Formula, Space group, Theory, Superconducting temperature at other mu star (0.10) [K], Superconducting temperature at other mu star (0.16) [K]
CaZnGe, P6̄m2, r²SCAN, 1.6, 0.50
hcp Re, P63/mmc, r²SCAN, 7.9, 4.7
Cu, -, r²SCAN, 0.00, 0.00
NbGa₂Al, I4̄m2, r²SCAN, 0.00, 0.00
Hf4C3N, Pm-3m, r²SCAN, 0.49, 0.00
Mg₂Tl, P6̄2m, r²SCAN, 1.3, 0.43
W₂NiB₂, Immm, r²SCAN, 0.00, 0.00
LaPtGe2, Cmcm, r²SCAN, 1.6, 0.50
Ti₄MoIr₃, I4/mmm, PBEsol with spin–orbit coupling, 1.0, 0.20
SrAuIn₂Ge, I4mm, PBEsol with spin–orbit coupling, 0.00, 0.00
LaPd₂Al₂, P4/nmm, r²SCAN, 6.4, 4.2
LaRhAs, I41md, r²SCAN, 2.8, 1.2
tetragonal LaC2, I4/mmm, r²SCAN, 2.1, 0.64
Pd₃Te₂, R32, PBEsol with spin–orbit coupling, 0.00, 0.00
ThPd₂Si₂, I4/mmm, PBEsol with spin–orbit coupling, 0.39, 0.00
Ca₃AuIn₃Ge₂, P6̄2m, PBEsol with spin–orbit coupling, 0.00, 0.00
Y₃IrPt₂Sn₃, P6̄2m, r²SCAN, 0.00, 0.00
CaBe₂Ge₂, P4/nmm, r²SCAN, 0.00, 0.00
ScZn₂, P6₃/mmc, r²SCAN, 1.5, 0.35
Sc2Ga2Te, R-3m, r²SCAN, 0.00, 0.00
NiAs-type ScTe, P6₃/mmc, PBEsol with spin–orbit coupling, 0.32, 0.00
B33 HfNi, -, PBEsol with spin–orbit coupling, 0.30, 0.00
antiperovskite Y₃SnC, -, PBEsol with spin–orbit coupling, 0.00, 0.00
Nb₂Te, P4/nmm, r²SCAN, 12, 8.0